First-principles data

r2SCAN+rVV10 shifted to the HSE06 gap run on C4H7AgN2O3 [#20] finished: RI at 589 nm (along a) = 1.73, refractive index n along [010] at λ = 589 nm = 1.77, n_c(589 nm) = 1.75
r2SCAN+rVV10 shifted to the HSE06 gap run on C17H18N4S [#2] finished: principal refractive index at 589 nm (23° from a) = 1.58, index of refraction at 23° to the b-axis for a wavelength of 589 nm = 2.15, RI at 589 nm (21° from the c axis) = 2.26
r2SCAN+rVV10 shifted to the HSE06 gap run on K3NaAu2As2 [Pm] finished: RI at 589 nm (31° from the c axis) = 2.70, principal refractive index at 589 nm (45° from a) = 4.00, refractive index n along [010] at λ = 589 nm = 4.84
r2SCAN+rVV10 shifted to the HSE06 gap run on CdSbAt [#11] finished: index of refraction at 589 nm for light polarized perpendicular to the ab-plane = 3.16, RI at 589 nm (along a) = 3.30, refractive index n along [010] at λ = 589 nm = 3.44
r2SCAN shifted to the HSE06 gap run on SiC [P42/mnm] finished: ordinary index n_o at 589 nm (E ⊥ c) = 2.56, n_c(589 nm) = 2.50 [measured: SiC (6H, P63mc): refractive index = 2.68 (at 620 nm, along c, 293 K); SiC (phase not stated): refractive index = 2.654 (single crystal, at 589 nm, in the basal plane, 298 K)]
r2SCAN+rVV10 shifted to the HSE06 gap run on diyttrium trisulfide [#15] finished: refractive index n along [010] at λ = 589 nm = 2.50, RI at 589 nm (along a) = 2.52, index of refraction at 589 nm for light polarized perpendicular to the ab-plane = 2.55 [measured: Y2S3 (P21/m): refractive index = 2.61 (at 589 nm)]
r2SCAN+rVV10 shifted to the HSE06 gap run on RbAg2SbSe4 [#121] finished: ordinary index n_o at 589 nm (E ⊥ c) = 4.10, n_c(589 nm) = 3.24
r2SCAN shifted to the HSE06 gap+SOC run on KAgTeBr6 [#149] finished: ordinary index n_o at 589 nm (E ⊥ c) = 2.37, n_c(589 nm) = 2.26
r2SCAN+rVV10 shifted to the HSE06 gap run on KLi2OsBr8 [P-1] finished: principal refractive index at 589 nm (34° from a) = 1.20, RI at 589 nm (52° from the c axis) = 1.68, index of refraction at 22° to the b-axis for a wavelength of 589 nm = 2.07
r2SCAN shifted to the HSE06 gap run on SrEuSi2N4 [#82] finished: ordinary index n_o at 589 nm (E ⊥ c) = 2.26, n_c(589 nm) = 2.18
r2SCAN+U shifted to the HSE06 gap run on GdNiB5O10 [#14] finished: principal refractive index at 589 nm (10° from a) = 1.76, refractive index n along [010] at λ = 589 nm = 1.79, index of refraction at 589 nm almost perpendicular to the ab-plane = 1.80
r2SCAN+rVV10 shifted to the HSE06 gap run on NaAg2AsCl6 [R3] finished: ordinary index n_o at 589 nm (E ⊥ c) = 2.13, n_c(589 nm) = 2.07
r2SCAN+rVV10 shifted to the HSE06 gap run on C16H15CdClN2O2S [#2] finished: index of refraction at 43° to the b-axis for a wavelength of 589 nm = 1.64, RI at 589 nm (21° from the c axis) = 1.94, principal refractive index at 589 nm (43° from a) = 2.43
r2SCAN shifted to the HSE06 gap run on FrClF3 [#139] finished: ordinary index n_o at 589 nm (E ⊥ c) = 1.76, n_c(589 nm) = 1.69
r2SCAN shifted to the HSE06 gap+SOC run on Bi3SbS6 [Cmc21] finished: RI at 589 nm (along a) = 4.36, refractive index n along [010] at λ = 589 nm = 4.44, n_c(589 nm) = 4.61
r2SCAN shifted to the HSE06 gap run on Cu5ScS4 [#71] finished: RI at 589 nm (along a) = 3.28, refractive index n along [010] at λ = 589 nm = 3.70, n_c(589 nm) = 3.53
r2SCAN+U shifted to the HSE06 gap run on ZnNi2F6 [#136] finished: ordinary index n_o at 589 nm (E ⊥ c) = 1.54, n_c(589 nm) = 1.57
r2SCAN+U shifted to the HSE06 gap run on V9O22 [P21] finished: refractive index n along [010] at λ = 589 nm = 2.22, principal refractive index at 589 nm (20° from a) = 2.42, RI at 589 nm (19° from the c axis) = 2.50
r2SCAN shifted to the HSE06 gap run on Ag3ScCl6 [#148] finished: ordinary index n_o at 589 nm (E ⊥ c) = 1.99, n_c(589 nm) = 1.97
r2SCAN shifted to the HSE06 gap run on KAg5F8 [#1] finished: principal refractive index at 589 nm (52° from a) = 1.56, RI at 589 nm (43° from the c axis) = 1.58, index of refraction at 33° to the b-axis for a wavelength of 589 nm = 1.77
r2SCAN shifted to the HSE06 gap run on Hf2RhIrAs2 [#6] finished: RI at 589 nm (20° from the c axis) = 4.23, principal refractive index at 589 nm (10° from a) = 4.24, refractive index n along [010] at λ = 589 nm = 4.24
r2SCAN+rVV10 shifted to the HSE06 gap run on KTlPdBr4 [#47] finished: RI at 589 nm (along a) = 1.87, refractive index n along [010] at λ = 589 nm = 2.17, n_c(589 nm) = 2.20
r2SCAN shifted to the HSE06 gap+SOC run on TlBeBr3 [C2/m] finished: principal refractive index at 589 nm (17° from a) = 2.06, RI at 589 nm (20° from the c axis) = 2.10, refractive index n along [010] at λ = 589 nm = 2.10
r2SCAN+rVV10 shifted to the HSE06 gap run on RbAuI2 [#166] finished: ordinary index n_o at 589 nm (E ⊥ c) = 1.62, n_c(589 nm) = 1.93